First-principles data

According to hybrid DFT (HSE06), the C_O defect in alpha-quartz SiO2 in P3221, #154 (charge -1, spin 1/2, about C1 symmetry, nucleus: C with 2 Si at 1.74 Å, part of the defect and with the most spin) has a smallest-magnitude principal value of the ¹³C hyperfine tensor of -14.1 MHz, an A(¹³C) principal value (second largest in magnitude) of -16.2 MHz, an A(¹³C) principal value (largest in magnitude) of 176 MHz and a part of the ¹³C hyperfine constant a_iso due to core-electron spin polarization of -71.2 MHz. According to r2SCAN+rVV10, the reaction Ta(NMe2)5 → Ta(NMe2)4* + NMe2* (Ta(NMe2)5 = pentakis(dimethylamido)tantalum) on bare Cu(111) (0.88 nm² cell) (remark: crowded by its periodic images) has a d_TS(Ta–N) of the bond cleaved in the reaction of 2.98 Å and a lower limit on the imaginary-mode wavenumber at the TS of 156 1/cm.